First-principles data

| compound | case | theory | remark | result |
|---|---|---|---|---|
| Ru(0001) with a terrace F coverage of 8.9 nm⁻² | etch step *RuF3 + *F → RuF4(g) (the Ru is an adatom, and takes F from the terrace), cell area 1.01 nm² | rev-vdW-DF2//r²SCAN+rVV10 | not checked against measurements; the open-shell product is less sure; the path was followed in a higher electronic state | overall barrier including desorption (largest rise from any state to a later one) 3.06 eV |
| hydroxylated hexagonal La2O3(0001) at a coverage of 10.0 OH per nm² | reaction O-H* + Ta(NtBu)(NEt2)3 → O-Ta(NtBu)(NEt2)2* + HNEt2 (first ligand exchange), surface supercell of 1.20 nm² | rev-vdW-DF2//r²SCAN+rVV10 | r2SCAN+rVV10 missed its lab check on barriers; crowded by its periodic images; includes a rearrangement after desorption | overall energy barrier including desorption (largest rise from any state to a later one) 0.25 eV |
| α-cristobalite SiO2(101) with 4.9 Si-H per nm² | etch step (*O)3SiH + HF(g) + NH3(g) → (*O)2SiHF + *OH + NH3(g) (HF breaking the Si-O back bond, with NH3 as the proton's relay), in-plane cell area of 1.63 nm² | HSE06-D3(BJ)//r²SCAN+rVV10 | r2SCAN+rVV10 missed its lab check on barriers; a better way to the gas may need less; a higher saddle may lie on the way; the saddle covers only a later part of the step | overall energy barrier (largest increase from any state to a subsequent one, including desorption) 1.05 eV |
| fluorinated β-Ga2O3(010) with 11.6 F/nm² | ligand transfer F* + SiCl4 → Cl* + SiFCl3, which hands Cl to a top Ga atom (originally bonded to 3 F and 2 O), cell area 1.37 nm² | rev-vdW-DF2//r²SCAN+rVV10 | r2SCAN+rVV10 missed its lab check on barriers; includes a rearrangement after desorption; the surface is metastable, as it has a lower form | overall barrier including desorption (largest rise from any state to a later one) 0.38 eV |